Simulation summary

ZrSi/O-terminated diamond (111) interface; r2SCAN with HSE06 band edges (remark: this method failed its lab check); electron barrier height 3.60 eV; hole barrier height 1.70 eV
tetragonal MnGa (001) on a tetragonal ThOS (001) substrate; r2SCAN+rVV10; closest atomic contact across the interface 2.56 angstrom
α-CaF2 (110) on a palmierite-type Sr3V2O8 (01-12) substrate; r2SCAN+rVV10; work of separation per unit area 1.09 J/m^2; closest atomic contact across the interface 2.22 angstrom; interface dipole potential -0.76 eV
ZrAg/InAlAs2 (001) interface; r2SCAN with HSE06 band edges (remark: this method failed its lab check); electron barrier height 0.20 eV; hole barrier height 1.16 eV